First-principles data

Calculations on CaPdAgGa (R3m) with r2SCAN meta-GGA (remark: doubtful: two programs disagree under PBEsol) yield a lattice constant c of 14.74 Å.